{"compound": "the gas-phase dissociative electron attachment e⁻ + HfF2Cl2 → HfF2Cl + Cl⁻", "method": "PBE0-D3(BJ)//ωB97X-D3(BJ)", "remark": "not checked against measurements", "thermodynamic energy threshold E_thr at 0 K [eV]": 1.69}
{"compound": "a-Al2O3", "system": "reaction Al-O + H2S → Al-SH + H-O of one molecule with one Al-O bond, with the unreacted molecule adjacent to a single typical 1.75 Å bond, target Al 4-fold coordinated by O, leaving O 3-fold by Al at 123° and 132° to the bond", "method": "r²SCAN+rVV10", "remark": "a learned potential made the glass; other bonds change too", "Al(attacked)–O(leaving) distance [Å]": 1.75, "distance from the molecule-derived S to the attacked Al site [Å]": 3.00, "distance between the S of the molecule and the transferred H [Å]": 1.35, "distance between the leaving-group oxygen and the transferring hydrogen [Å]": 2.96}
{"compound": "beta-Si3N4", "space_group": "P6_3/m", "system": "magnesium-hydrogen pair (Mg_Si–H_i), charge 0, spin 1/2, about Cs symmetry, nucleus: N with 3 Si at 1.74 to 1.77 Å, 2.83 Å from the atom with the most spin, mean of 2 alike", "method": "DD-PBE0 on HSE06 geometries", "isotropic hyperfine parameter A_iso of ¹⁴N [MHz]": 6.29, "dipolar hyperfine coupling T of ¹⁴N (A∥ = A_iso + 2T) [MHz]": 5.07, "¹⁴N quadrupole coupling constant e²qQ/h [MHz]": -1.47, "atomic spin population (Voronoi partitioning) [electrons]": 0.088}
{"compound": "α-quartz SiO2", "space_group": "P3221", "system": "Sn on Si's site next to a vacancy of O, net spin 0 μB at charge +2 and 1 μB at charge +1", "method": "DD-r²SCAN", "remark": "it has rearranged away from the named sites; one charge is never the lowest (negative U); an unsure charge correction", "trap level Et − Ev (+2/+1) [eV]": 3.61, "trap depth Ec − Et (+2/+1) [eV]": 6.97}
{"compound": "reaction SiCl2CH2CHCH2* → CH2CHCH2* + SiCl2* on Si-terminated PtSi(011) (axes b < a < c)", "method": "harmonic transition-state theory on r²SCAN+rVV10//rev-vdW-DF2", "remark": "the same calculation in rev-vdW-DF2 missed its lab check on barriers", "log10 k_fwd (s⁻¹) at 200 °C": 0.1, "log10 k_fwd (s⁻¹) at 300 °C": 2.7, "log10 k_fwd (s⁻¹) at 400 °C": 4.4, "base-10 logarithm of the per-site reverse rate constant in s⁻¹ at 300 °C and unit coverages": 4.6}
{"compound": "bare Al(111) surface", "system": "C atom (bonded to 3 H and C) of intact adsorbed acetic acid, adsorbed at an areal density of 0.91/nm²", "method": "PBEsol ΔSCF on r²SCAN+rVV10 geometries", "remark": "its lab check passed, but had no case like this", "EB(C 1s) (EF = 0, calibrated to one experimental line) [eV]": 285.15}
{"compound": "wurtzite GaN with Zn on 8.33% of the cation sites and Ge on 8.33% of the cation sites", "system": "stress-free, one quasi-random Ga40Zn4Ge4N48 cell", "method": "DFT-LDA", "remark": "the same calculation in r2SCAN+rVV10 missed its lab check", "optical dielectric constant normal to the c-axis": 5.81, "electronic dielectric constant along [0001]": 6.03}
{"compound": "monoclinic P21/c Hf0.5Zr0.5O2 with 6.25% Si substitution on the cation sublattice and 3.12% uncompensated vacancies on the O sublattice", "system": "relaxed lattice parameters and positions (zero stress), one Hf15Zr15Si2O62 SQS, no configurational averaging", "method": "r²SCAN+rVV10", "lattice parameter β of the monoclinic cell [°]": 99.5, "volume per cation [Å^3]": 34.34}